crystal  theory  remark  forward barrier Ea,fwd, referenced to the adsorbed reactant [eV]
scission of surface-bound C2H5 into surface-bound CH3 and CH2 on Mo(110)  optB88-vdW//rev-vdW-DF2  the same calculation in rev-vdW-DF2 missed its lab check  1.22
formation of cyclo[C(C)CCHCHCH]* and H* from cyclo[C(C)CHCHCHCH]* on the Ru(0001) facet  optB88-vdW//rev-vdW-DF2  the same calculation in rev-vdW-DF2 missed its lab check  0.91
decomposition of adsorbed CCCCC to adsorbed CCCC and adsorbed atomic carbon on the Ir(211) surface  RPBE//rev-vdW-DF2  -  1.46